DFT results

| compound | symmetry | theory | remark | alloy formation enthalpy from the Pm-3m parent compounds PdCu and PtCu [meV per atom] |
|---|---|---|---|---|
| tetragonal Cu2PtPd | P4/mmm | HSE12s | doubtful: it includes the strain energy of another functional's geometry | -8.084 |
| Pd3PtCu4 | Im-3m | HSE12s | doubtful: it includes the strain energy of another functional's geometry | -4.912 |